First-principles data

Task: estimate the PBE result for SnGeSi8 (P1) (remark: doubtful: it includes the strain energy of another functional's geometry).
Answer: mixing enthalpy with respect to C2 GeSi₄ and C2 SnSi₄ 3.581 meV/atom